Simulation summary

Task: estimate the HSE06 hybrid DFT result for the C vacancy paired with the C vacancy in 4H-silicon carbide (in its lowest form at each charge) (remark: not checked against measurements).
Answer: formation energy relative to the unstrained crystal at -1.5% hydrostatic volume strain, defect charge 0 -63 meV, formation energy relative to the unstrained crystal at +1.5% hydrostatic volume strain, defect charge 0 41 meV, change in defect formation energy at -2% biaxial strain in the (001) plane for charge state 0 -365 meV, change in defect formation energy at +2% biaxial strain in the (001) plane for charge state 0 89 meV, change in defect formation energy at -1% strain under uniaxial stress along [100] for charge state 0, most favorable orientation -211 meV and change in defect formation energy at +1% strain under uniaxial stress along [100] for charge state 0, most favorable orientation -102 meV